First-principles data

At the GW (G₀W₀@PBE) level, In5GaP6 [P3m1] shows a calculated smallest direct gap of 1.101 eV. At the r²SCAN level, Ni2AuCuSn4 [P-31m] shows a calculated band gap of 0.0 eV. At the TM level, trigonal Mn₂Rh₃Bi [#164] shows a net moment of 1.6 μB/atom. According to r2SCAN-L, trigonal ZrV₂SnSe₈ [#164] (non-spin-polarized) has a density of states within about 0.4 eV of the Fermi level of 0.619 states/eV per atom.